DFT results

Compound & Method & Remark & ΔrE for separately adsorbed species [eV] \\
\hline
Ir(CH2CHCH2)2* → Ir(CH2CHCH2)* + CH2CHCH2* on Ir(100) & r2SCAN+rVV10//rev-vdW-DF2 & this method puts whole depositions too far uphill & -0.26 \\